Simulation summary

Crystal, Symmetry, Case, expt., Functional, Result
BaAgSiGe2, I4mm, -, -, PET-OMat-S (machine-learned potential), C44 37.47 GPa; Hill-averaged Poisson ratio 0.291; longitudinal wave speed c_L in a polycrystal 3.943 km s⁻¹; aggregate shear-wave velocity V_S 2.142 km s⁻¹; θ_D from elastic constants 250.3 K
Nb4WC2N3, P-6m2, -, -, MACE-MPA-0 (machine-learned potential), B_0 392 GPa
ordered Sr0.5Ca0.5Cd2O3, C2, -, -, HSE06, calculated energy gap 2.22 eV
CdAl4Sb4S, R3m, -, -, PBEsol, lowest Γ-point phonon frequency excluding acoustic modes (imaginary reported as negative) 32.36 cm^-1
Ta8Pd, I4/mmm, at 3 GPa, -, r2SCAN+SOC, mean atomic volume 17.4 Å3/atom
Mg2Pd3Sb, P-3m1, +2.4% biaxial strain in the (0001) plane, -, r²SCAN, out-of-plane strain normal to (0001) -1.552 %
Hf2PtSi2, Immm, -, -, SevenNet-0 (machine-learned potential), lowest Γ-point phonon frequency excluding acoustic modes (imaginary reported as negative) 79.45 cm^-1
ZnIn3AsTe4, P1, on the lattice of ZnIn3AsSe4, -, r²SCAN, average nearest-neighbor distance 2.535 Å; mean distance d_avg of the 3 nearest atoms from the Te site 2.694 Å
Nb2Au, P4/nmm, -, -, MS-PBEl, mean atomic volume 17.6 Å3/atom
PtPb2, Fm-3m, -, -, LDA, B_0 91 GPa
lutetium arsenate, I4_1/a, -, -, HSE06, calculated lowest direct bandgap 5.867 eV
Mg5NiO6, C2/m, -, -, evGW0@r2SCAN, calculated energy gap 6.21 eV
tantalum pentoxide, Cmmm, -, Ta2O5 (phase not stated): band gap 4.0 eV (n-type), HSE06, calculated energy gap 3.63 eV
Sc3Pd2Pt, P4/mmm, -, -, r²SCAN, "average DOS within approximately ±0.2 eV of the Fermi level 0.558 states/eV per atom; direction-averaged Drude plasma frequency 6.567 eV; ω_p (basal plane) 6.583 eV; bare c-axis plasma frequency ω_p,c 6.537 eV; orientationally averaged ρλ figure of merit 8.289 10⁻¹⁶ Ω m²; basal-plane resistivity scaling figure of merit (ρ_0λ) 8.186 10⁻¹⁶ Ω m²"
Sc2Pb, P63/mmc, -, -, PBEsol, average DOS within approximately ±0.4 eV of the Fermi level 1.332 states/eV per atom
Zn2OS, I-42d, -, -, PBEsol, B_0 106 GPa
HgZn4Te5, Imm2, -, -, PET-OMAD-S (machine-learned potential), lowest Γ-point phonon frequency excluding acoustic modes (imaginary reported as negative) 24.39 cm^-1; mean κ_lat (T = 300 K) 2.559 W/mK; average lattice thermal conductivity of the isotopically pure crystal at 300 K 2.594 W/mK
Y4MgZn, P4/mmm, -, -, SevenNet-0 (machine-learned potential), G_VRH 9.77 GPa; E_Hill 27.48 GPa; C11 58.43 GPa; C12 46.25 GPa; C13 43.30 GPa; C33 59.83 GPa
YV2Ge2, I4/mmm, -, -, PBEsol, intrinsic resistivity at 300 K 20.9 uOhm cm
WVS3Se, P3m1, -, -, r2SCAN+D3(BJ), mean atomic volume 18.3 Å3/atom
CaSi3Ge, Fmm2, -, -, HSE06, average DOS within approximately ±0.2 eV of the Fermi level 0.238 states/eV per atom
GeSc2Te4, R-3m, +1.5% biaxial strain in the (0001) plane, -, rVV10, "strain energy E_s 3.234 meV/atom; average in-plane normal stress (+ tensile, − compressive) 1.129 GPa"
Mg5Se3Te2, R3m, -, -, HSE06, electron effective mass m* 0.21 m0
In3AlP3As, Amm2, -2.4% biaxial strain in the (010) plane, -, DD-RSH-CAM, calculated energy gap 1.75 eV